We ran DFT-HSE06 on γ-titanium aluminide (relaxed using the r2SCAN functional) and found that its average Fermi velocity is 5.87 ×10⁵ m/s.